Simulation summary

Crystal  Space group  Theory  Remark  Result
LiMn2FeO4  No. 40  r²SCAN+U  -  maximum magnetic moment on an individual atom 3.92 μB; μ0M 0.00 T; energy advantage of parallel spin alignment over the best alternative arrangement -233.5 meV per magnetic atom
ScMgNi5  No. 160  DFT-r2SCAN  the magnetic order is undecided  maximum magnetic moment on an individual atom 0.84 μB; μ0M 0.08 T; absolute spin polarisation at the Fermi level 19 %; energy advantage of parallel spin alignment over the best alternative arrangement 0.0 meV per magnetic atom
ZnPdScF7  No. 2  DFT-r2SCAN  -  maximum magnetic moment on an individual atom 1.36 μB; μ0M 0.00 T; energy advantage of parallel spin alignment over the best alternative arrangement -70 meV per magnetic atom
NdTiTe3  No. 62  r²SCAN+rVV10  4f moments left out  maximum magnetic moment on an individual atom 0.90 μB; μ0M 0.08 T; absolute spin polarisation at the Fermi level 100 %; energy advantage of parallel spin alignment over the best alternative arrangement 8 meV per magnetic atom
TiIr2O6  C2/m  DFT-r2SCAN  -  maximum magnetic moment on an individual atom 0.39 μB; μ0M 0.00 T; absolute spin polarisation at the Fermi level 0.00 %; energy advantage of parallel spin alignment over the best alternative arrangement -8 meV per magnetic atom
NiCo2F8  No. 1  r²SCAN+U  -  maximum magnetic moment on an individual atom 3.10 μB; μ0M 0.00 T; energy advantage of parallel spin alignment over the best alternative arrangement -121 meV per magnetic atom
Cr4Si3  No. 10  DFT-r2SCAN  the magnetic order is undecided  maximum magnetic moment on an individual atom 2.64 μB; μ0M 0.00 T; absolute spin polarisation at the Fermi level 0.00 %; energy advantage of parallel spin alignment over the best alternative arrangement -29 meV per magnetic atom
BiRhRuO6  No. 9  DFT-r2SCAN  -  maximum magnetic moment on an individual atom 1.19 μB; μ0M 0.00 T; absolute spin polarisation at the Fermi level 0.00 %; energy advantage of parallel spin alignment over the best alternative arrangement -115 meV per magnetic atom